formula & case & functional & remark & transition-state energy relative to the separately adsorbed reactants [eV] \\
\hline
reaction Ru(dmbd)* + O* → Ru(CH3C(CH)C(CH2)CH3)* + OH* on Ru(10-11) & dmbd: 2,3-dimethylbutadiene & r2SCAN+rVV10//rev-vdW-DF2 & the same calculation in rev-vdW-DF2 missed its lab check & 1.69 \\
CH$_2$CH$_2$I* + O* → CH$_2$ICH* + OH* on Mo(110) & - & optB88-vdW//rev-vdW-DF2 & the same calculation in rev-vdW-DF2 missed its lab check; only an estimate, as no saddle converged; a reactant or product has no intact minimum & 0.58 \\